DFT results

amorphous In-Ga-Zn oxide (In:Ga:Zn = 1:1:4), O atom (bonded to 2 In and 2 Zn; 3.03 Å from the defect) at interstitial H (charge -1; as a hydroxyl; nearest metals Zn at 2.4 Å, Ga at 2.6 Å, Zn at 2.6 Å, Ga at 2.7 Å and Zn at 2.8 Å) by HSE06 on r2SCAN geometries (remark: such values missed their lab check; a learned potential made the glass; the structure isn't a minimum in HSE06; it may ionize in a larger cell; metals trap two of the electrons, and in HSE06 such forms are almost never as stable as charge +1; includes a lasting rearrangement of the glass) -> ¹⁷O quadrupolar coupling constant C_Q -2.41 MHz
gaseous CHF2CHF2, name: 1,1,2,2-tetrafluoroethane by ωB97M-V//ωB97X-D3(BJ) (remark: the ion is at best metastable) -> F 2p AO contribution to the excess-electron MO (fragmented anion) 24 %
F_O defect in a-In-Zn-O (In/Zn = 1/2), at an O site originally bonded to Zn at 1.93 Å, Zn at 2.07 Å, Zn at 2.07 Å, Zn at 2.15 Å, Zn at 2.16 Å by HISS (remark: a learned potential made the glass; not checked against measurements; one site in one model) -> Fermi level, counted upwards from the conduction band minimum, at which the ion takes two electrons and parts into a neutral O vacancy and a distant ion (charge +1) 0.69 eV
Al7 B1 N8 [Cm, no. 8], Cd_Al, ordered alloy, Wyckoff position 4b, coordinated by 4 N at an average distance of 1.90 Å by DD-RSH-CAM (remark: this method missed its lab check) -> (2+/3+) level relative to the valence band maximum 0.70 eV, (2+/3+) level's depth below the conduction band minimum 5.19 eV
aqueous cleavage of the Si-O bond of Si(OH)F2-OH by F⁻ with NH4⁺, extra explicit H2O: 3, etchant: 1 mol/L, preassociated, mechanism: associative by PBE0-D3(BJ)/SMD//B3LYP-D4 (remark: this method missed its lab check) -> overall free-energy barrier ΔG‡ (25 °C, largest climb from the reactants or any earlier minimum) 50.2 kJ/mol, log10(k_Eyring/s⁻¹) per bond at 25 °C with 1 mol/L pre-associated etchant 4.0
hydroxylated m-HfO2(001) with 7.6 bridging OH/nm², band of the O-H stretch of OH bonded to two Hf (one mode per cell) at the reacting site after the step O-H* + MoO2Cl2 → O-MoO2Cl* + HCl, 1.1 nm² surface cell by DFT (PBEsol) (remark: the product may have lower forms) -> ⟨d⟩ of the stretching bonds 0.970 Å
Al3 Pt2 [P-3m1, no. 164], freestanding 0.98-nm-diameter nanowire oriented along the [2-1-10] direction, 20-atom Al12Pt8 repeat unit by r2SCAN meta-GGA (remark: not checked against measurements; partly reconstructed from the ideal cut) -> excess energy with respect to bulk at 0 K 0.788 eV atom⁻¹, (E − E_bulk)/A at 0 K (A the nominal surface area) 1.95 J m⁻²
Si on W's site in amorphous Ni55W45, mean over sites by PBEsol on r2SCAN geometries (remark: not checked against measurements; a learned potential made the glass; only 1 site gave a value) -> substitutional energy with respect to bulk silicon and bulk tungsten -0.95 eV
SH-treated Ga dangling bond (N3 back-bonded) near the SiO2/GaN interface on the polar faces, 0.6 Å deep in GaN, interface 1, Ga-face (0001) GaN/SiO2 by TASK (remark: one site in one model; shallow levels aren't counted; a lower structure may be missing; the passivant also bonds to other atoms; a nearby site is lower; a lower state of another sort isn't counted; its depth differs with its charge) -> defect charge q stable over the whole GaN bandgap 0.00 e
F-Si(100)(2×1) with one Si-F bond on each dimer atom, one impact of a neutral 5 eV H atom, at normal incidence onto a 0 K slab, aimed 0.1 Å from the highest Si, flight line 0.59 Å from F (1.5 Å above the top) and 0.10 Å from Si (at the top), depth below the top host atom, heights above it negative by r2SCAN molecular dynamics (remark: the total energy wasn't well conserved; one trajectory, not a mean) -> increase in potential energy at t = 127 fs 1.55 eV
gas-phase reaction Ru(cod)(CO)2 + SiH2Cl2 → RuH(SiHCl2)(cod)(CO)2, cod: 1,5-cyclooctadiene by PW6B95-D3(BJ)//ωB97X-D3(BJ) (remark: the same calculation in ωB97M-V missed its lab check on transition metals' reaction enthalpies) -> ΔH_rxn at 298 K -145.1 kJ/mol
Ga-Zn-O in the amorphous phase (Ga:Zn at. ratio 2:1), O atom (bonded to 2 Ga and 1 Zn; 3.32 Å from the defect) at interstitial H (charge -1; as H on metal; nearest metals Ga at 1.6 Å, Zn at 1.8 Å, Ga at 3.0 Å, Ga at 3.1 Å and Ga at 3.2 Å) by LAK on r2SCAN geometries (remark: such values missed their lab check; a learned potential made the glass; usually not the lowest form at this charge; includes a lasting rearrangement of the glass) -> ¹⁷O quadrupolar coupling constant C_Q 4.34 MHz
Cu [Fm-3m, no. 225], [1-10] step on the (110) surface, 1 ML high, unreconstructed by r2SCAN+rVV10 on rescaled PBEsol geometries (remark: not checked against measurements; not converged with the slab's thickness or the k-mesh; not resolved from the numerical error) -> step-step interaction coefficient A (energy per unit length A/w², terrace width w) 60 meV Å
β-Si3N4(0001) with respective NH2 and NH surface densities of 6.0 and 6.0 nm⁻², reaction N-H* + Ta(NtBu)(NMe2)3 → N-Ta(NtBu)(NMe2)2* + HNMe2 (first ligand exchange), cell area 1.50 nm² by r2SCAN+rVV10 -> newly formed Ta–N bond distance in the final state 2.01 Å
anatase TiO2(001) fluorinated with 4.7 terminal F nm⁻², with 3.1 O nm⁻² each exchanged for 2 F, removal of one surface atom as TiF4(g), 1.28 nm² supercell by RPBE//r2SCAN+rVV10 (remark: not checked against measurements; a rebuilt layer, which a real surface needn't reach; an upper bound) -> energy cost of removal at the easiest site found, with any ligands abstracted from the surface 0.90 eV
amorphous oxide with a metal composition of In:Ga:Zn = 1:1:2, O atom (bonded to 1 Ga and 2 Zn; 2.82 Å from the defect) at interstitial H (charge -1; as H on metal; nearest metals Zn at 1.6 Å, Zn at 1.9 Å, Ga at 2.5 Å, Zn at 2.6 Å and Ga at 3.0 Å) by HSE06 on r2SCAN geometries (remark: such values missed their lab check; a learned potential made the glass; usually not the lowest form at this charge) -> ¹⁷O quadrupolar coupling constant C_Q -3.22 MHz